B at a vacancy trap on the C sublattice of Ta2AlC in P6_3/mmc (B adjacent to 6 Ta) was studied in r²SCAN, where its B LVM energy (lowest of 3 modes, fixed host) equals 84 meV, its second-lowest of the three local vibrational mode energies of B (host atoms fixed) equals 92 meV and its highest of the three localised-mode energies of boron (frozen host) equals 92 meV.